Simulation summary

r2SCAN meta-GGA run on monoclinic Rh3Bi4 [C2/m, #12] finished: bulk modulus = 72 GPa
r2SCAN meta-GGA run on orthorhombic YbAgGa2 [Pnma, #62] finished: bulk modulus = 76 GPa
r2SCAN meta-GGA run on monoclinic LiRuO3 [C2/m, #12] finished: bulk modulus = 92 GPa
r2SCAN meta-GGA run on cubic Na3W4O12 [Im-3, #204] finished: bulk modulus = 156 GPa
r2SCAN+rVV10 run on trigonal SiH [P-3m1, #164] finished: bulk modulus = 25 GPa
r2SCAN meta-GGA run on monoclinic SrLa7Cr4Ru4O24 [Pm, #6] finished: bulk modulus = 185 GPa
r2SCAN meta-GGA run on orthorhombic Co2MnSb [Cmcm, #63] finished: bulk modulus = 88 GPa
r2SCAN+U run on LiCuO2 [C2/m] finished: bulk modulus = 92 GPa